r²SCAN run on beta-trisilicon tetranitride in P63/m, hexagonal, substitutional tin on the silicon site (SnSi), charge state 0 finished: q_Bader(N) averaged over 2 atoms 3.4 Å from the defect center = -2.31 e
r²SCAN run on wurtzite GaN in P63mc, W on Ga's site, charge +3 finished: q_Bader(N) averaged over 4 atoms 1.9 Å from the defect center = -1.50 e, Q_N (Bader, single atom at r = 3.2 Å from the defect centre) = -1.61 e, q_Bader(Ga) averaged over 12 atoms 3.3 Å from the defect center = 1.62 e